First-principles data

| Crystal | Symmetry | Case | Theory | Result |
|---|---|---|---|---|
| WMo2C3 | P-6m2 | - | optB88-vdW | density of states within about 0.4 eV of the Fermi level 0.218 states/eV per atom |
| monoclinic ordered Hf0.5Zr0.5H2 | C2/m, No. 12 | neutral Hf on the Zr site (Hf_Zr), calculated in a cell of 24 atoms | RPBE | density of states within about 0.4 eV of the Fermi level 0.216 states/eV per atom |
| Si3C2Ge | Imm2 | B substituting for C, 10% B | LDA | density of states within about 0.4 eV of the Fermi level 0.093 states/eV per atom |
| TiPtSe2Te2 | Pm | P substituting for Se (next to 1 Pt and 2 Ti), 1 in 8 | r²SCAN+D3(BJ) | density of states within about 0.4 eV of the Fermi level 0.228 states/eV per atom |
| rhombohedral OsPt4 | R-3m, No. 166 | neutral Pt vacancy (V_Pt) (next to 12 Pt), calculated in a cell of 35 atoms | r²SCAN+SOC | density of states within about 0.4 eV of the Fermi level 1.066 states/eV per atom |
| Pt5Au3 | I4/mmm | Ag substituting for Au (next to 4 Au and 8 Pt), 1 in 12 | PW91 | density of states within about 0.4 eV of the Fermi level 0.911 states/eV per atom |
| Si4GeSn3 | P2 | neutral Si vacancy (site 2 of 3), 32-atom cell | PBE | density of states within about 0.4 eV of the Fermi level 0.242 states/eV per atom |
| tetragonal ordered W0.875Mo0.125 | P-4m2, No. 115 | neutral W on the Mo site (W_Mo), calculated in a cell of 32 atoms | AM05 | density of states within about 0.4 eV of the Fermi level 0.461 states/eV per atom |
| monoclinic PdPtAs4 | P2_1/c, No. 14 | - | PBEsol | density of states within about 0.4 eV of the Fermi level 0.146 states/eV per atom; energy of mixing from PtAs2 and PdAs2 in the Pa-3 structure 0.969 meV/atom |
| HfAl | P-6m2 | - | PBEsol | density of states within about 0.4 eV of the Fermi level 0.935 states/eV per atom |
| tetragonal InLiO | P4/mmm, No. 123 | - | LDA | density of states within about 0.4 eV of the Fermi level 0.165 states/eV per atom |
| cubic Li2AgBi | F-43m, No. 216 | - | PBE | density of states within about 0.4 eV of the Fermi level 0.092 states/eV per atom |
| NbMo2CN2 | P3m1 | neutral H interstitial, 24-atom cell | LDA | density of states within about 0.4 eV of the Fermi level 0.330 states/eV per atom |
| orthorhombic HfTi2Nb2C2N3 | Imm2, No. 44 | - | PBE | density of states within about 0.4 eV of the Fermi level 0.395 states/eV per atom |
| face-centered cubic iridium | - | substitutional Cu (Cu_Ir), 1 out of 27 | WC | density of states within about 0.4 eV of the Fermi level 1.011 states/eV per atom |
| MoAlB MAB phase | Cmcm | - | PBEsol | density of states within about 0.4 eV of the Fermi level 0.229 states/eV per atom |